Crystal; Space group; Theory; Result
CaSc2Rh3; No. 123; r2SCAN; "Sc quadrupolar coupling constant CQ (absolute value) 2.01 MHz; highest pure quadrupole resonance frequency of scandium 0.431 MHz"
CaIrPdGe2; No. 119; r2SCAN; "Pd quadrupolar coupling constant CQ (absolute value) 42.6 MHz; highest pure quadrupole resonance frequency of palladium 12.8 MHz; Vzz(Ge) -4.86 ×10²¹ V/m²; electric field gradient asymmetry η at the germanium nucleus 0.35; Ge quadrupolar coupling constant CQ (absolute value) 23.0 MHz; highest pure quadrupole resonance frequency of germanium 3.80 MHz"
InAlTe3; No. 9; r²SCAN+rVV10; "Al quadrupolar coupling constant CQ (absolute value) 5.76 MHz; highest pure quadrupole resonance frequency of aluminum 1.71 MHz"
Ac2ZrN2S2; I4/mmm; r2SCAN; "S quadrupolar coupling constant CQ (absolute value) 1.10 MHz; highest pure quadrupole resonance frequency of sulfur 0.551 MHz"
ZnBeS2; No. 33; r2SCAN; "Be quadrupolar coupling constant CQ (absolute value) 0.034 MHz; highest pure quadrupole resonance frequency of beryllium 0.017 MHz"
ScMo2Al; No. 99; r2SCAN; "Al quadrupolar coupling constant CQ (absolute value) 2.52 MHz; highest pure quadrupole resonance frequency of aluminum 0.755 MHz"
BaMgGaGe2; No. 119; r2SCAN; "Mg quadrupolar coupling constant CQ (absolute value) 2.33 MHz; highest pure quadrupole resonance frequency of magnesium 0.700 MHz; Vzz(Ga) 1.13 ×10²¹ V/m²; electric field gradient asymmetry η at the gallium nucleus 0.00; Ga quadrupolar coupling constant CQ (absolute value) 4.69 MHz; highest pure quadrupole resonance frequency of gallium 2.34 MHz"
BaSr2Al9; No. 166; r2SCAN; "Sr quadrupolar coupling constant CQ (absolute value) 4.20 MHz; highest pure quadrupole resonance frequency of strontium 0.699 MHz"
Cs3Re4O4(PO4)3; P-43m; r2SCAN; "Re quadrupolar coupling constant CQ (absolute value) 498 MHz; highest pure quadrupole resonance frequency of rhenium 147 MHz; Vzz(P) -1.08 ×10²¹ V/m²; electric field gradient asymmetry η at the phosphorus nucleus 0.17"
Sr2IrInC; P4/mmm; r2SCAN; "In quadrupolar coupling constant CQ (absolute value) 185 MHz; highest pure quadrupole resonance frequency of indium 30.8 MHz; Vzz(C) -5.86 ×10²¹ V/m²; electric field gradient asymmetry η at the carbon nucleus 0.00"
Sr4BiS2; No. 63; r²SCAN+rVV10; "S quadrupolar coupling constant CQ (absolute value) 2.33 MHz; highest pure quadrupole resonance frequency of sulfur 1.20 MHz"
NiPd2Au; No. 166; r2SCAN; "Pd quadrupolar coupling constant CQ (absolute value) 80.6 MHz; highest pure quadrupole resonance frequency of palladium 24.2 MHz"
Sc3Mg2Co; No. 65; r2SCAN; "Co quadrupolar coupling constant CQ (absolute value) 19.6 MHz; highest pure quadrupole resonance frequency of cobalt 4.05 MHz"
NaLuAs2O7; C2; r2SCAN; "Lu quadrupolar coupling constant CQ (absolute value) 428 MHz; highest pure quadrupole resonance frequency of lutetium 90.9 MHz; Vzz(As) 13.1 ×10²¹ V/m²; electric field gradient asymmetry η at the arsenic nucleus 0.11; As quadrupolar coupling constant CQ (absolute value) 98.2 MHz; highest pure quadrupole resonance frequency of arsenic 49.2 MHz"
Sc6NbO12; No. 148; r2SCAN; "Nb quadrupolar coupling constant CQ (absolute value) 61.1 MHz; highest pure quadrupole resonance frequency of niobium 10.2 MHz"
Ba2SrIrO6; No. 225; r2SCAN; "Sr quadrupolar coupling constant CQ (absolute value) 1.58 MHz; highest pure quadrupole resonance frequency of strontium 0.264 MHz; Vzz(O) 5.81 ×10²¹ V/m²; electric field gradient asymmetry η at the oxygen nucleus 0.03; O quadrupolar coupling constant CQ (absolute value) 3.59 MHz; highest pure quadrupole resonance frequency of oxygen 1.08 MHz"
CaAu3Ga4; No. 123; r2SCAN; "Ga quadrupolar coupling constant CQ (absolute value) 4.86 MHz; highest pure quadrupole resonance frequency of gallium 2.79 MHz"
La2Ni3CuSi4; No. 115; r2SCAN; "Cu quadrupolar coupling constant CQ (absolute value) 1.63 MHz; highest pure quadrupole resonance frequency of copper 0.814 MHz"
SrCaF4; R-3m; r2SCAN; "Ca quadrupolar coupling constant CQ (absolute value) 0.323 MHz; highest pure quadrupole resonance frequency of calcium 0.069 MHz"
SrIrPdGe2; No. 119; r2SCAN; "Pd quadrupolar coupling constant CQ (absolute value) 59.4 MHz; highest pure quadrupole resonance frequency of palladium 17.8 MHz; Vzz(Ge) -6.07 ×10²¹ V/m²; electric field gradient asymmetry η at the germanium nucleus 0.75; Ge quadrupolar coupling constant CQ (absolute value) 28.8 MHz; highest pure quadrupole resonance frequency of germanium 4.57 MHz"
Na2ZrBr6; No. 148; r²SCAN+rVV10; "Zr quadrupolar coupling constant CQ (absolute value) 0.575 MHz; highest pure quadrupole resonance frequency of zirconium 0.173 MHz; Vzz(Br) 12.0 ×10²¹ V/m²; electric field gradient asymmetry η at the bromine nucleus 0.05; Br quadrupolar coupling constant CQ (absolute value) 89.5 MHz; highest pure quadrupole resonance frequency of bromine 44.7 MHz"
BaSbO2I; No. 63; r²SCAN+rVV10; "Sb quadrupolar coupling constant CQ (absolute value) 342 MHz; highest pure quadrupole resonance frequency of antimony 101 MHz; Vzz(O) 6.62 ×10²¹ V/m²; electric field gradient asymmetry η at the oxygen nucleus 0.67; O quadrupolar coupling constant CQ (absolute value) 4.10 MHz; highest pure quadrupole resonance frequency of oxygen 1.14 MHz"
RbLuSe2; No. 166; r²SCAN+rVV10; "Lu quadrupolar coupling constant CQ (absolute value) 206 MHz; highest pure quadrupole resonance frequency of lutetium 44.2 MHz; Vzz(Se) -0.69 ×10²¹ V/m²; electric field gradient asymmetry η at the selenium nucleus 0.00"
Zr2IrGa2; No. 128; r2SCAN; "Ga quadrupolar coupling constant CQ (absolute value) 8.11 MHz; highest pure quadrupole resonance frequency of gallium 4.16 MHz"
NbMo6Cr; No. 38; r2SCAN; "Cr quadrupolar coupling constant CQ (absolute value) 0.237 MHz; highest pure quadrupole resonance frequency of chromium 0.121 MHz"
TaPt2Cu; Pmmn; r2SCAN; "Cu quadrupolar coupling constant CQ (absolute value) 11.6 MHz; highest pure quadrupole resonance frequency of copper 5.89 MHz"
Ca2Ni4GaSn3; No. 115; r2SCAN; "Ga quadrupolar coupling constant CQ (absolute value) 7.85 MHz; highest pure quadrupole resonance frequency of gallium 3.93 MHz"
La2PdCu6Al3; No. 10; r2SCAN; "Pd quadrupolar coupling constant CQ (absolute value) 134 MHz; highest pure quadrupole resonance frequency of palladium 36.8 MHz"
Nb3Al3N; No. 227; r2SCAN; "N quadrupolar coupling constant CQ (absolute value) 0.052 MHz; highest pure quadrupole resonance frequency of nitrogen 0.039 MHz"
Y4MgRuZn2; No. 166; r2SCAN; "Ru quadrupolar coupling constant CQ (absolute value) 58.3 MHz; highest pure quadrupole resonance frequency of ruthenium 17.5 MHz; Vzz(Zn) 0.70 ×10²¹ V/m²; electric field gradient asymmetry η at the zinc nucleus 0.00; Zn quadrupolar coupling constant CQ (absolute value) 2.07 MHz; highest pure quadrupole resonance frequency of zinc 0.622 MHz"
La5Cu4P4O4Cl2; No. 139; r2SCAN; "O quadrupolar coupling constant CQ (absolute value) 0.403 MHz; highest pure quadrupole resonance frequency of oxygen 0.117 MHz; Vzz(Cl) -0.84 ×10²¹ V/m²; electric field gradient asymmetry η at the chlorine nucleus 0.00; Cl quadrupolar coupling constant CQ (absolute value) 1.66 MHz; highest pure quadrupole resonance frequency of chlorine 0.828 MHz"
Na3Li3CdCl8; R-3m; r2SCAN; "Li quadrupolar coupling constant CQ (absolute value) 0.012 MHz; highest pure quadrupole resonance frequency of lithium 0.006 MHz; Vzz(Cd) 1.26 ×10²¹ V/m²; electric field gradient asymmetry η at the cadmium nucleus 0.00"